| compound | space group | case | method | conduction band minimum below the vacuum level [eV] |
|---|---|---|---|---|
| (010)-oriented Ge3Se4Sn2Te surface | Cm | thickness t = 8.2 Å | DFT-LDA | 4.21 |